Task: estimate the TASK result for defect complex V_O + 2 H near the heterointerface of an amorphous SiO2 film on amorphous InGaZnO4 (at a depth of 1.3 Å in amorphous InGaZnO4 from interface 1) (remark: one site in one model; shallow levels aren't counted; the passivant doesn't stay bonded at the defect; includes a wider rearrangement of the stack).
Answer: stable charge with the Fermi level at the VBM of amorphous InGaZnO4 4 e and stable charge with the Fermi level at the CBM of amorphous InGaZnO4 2 e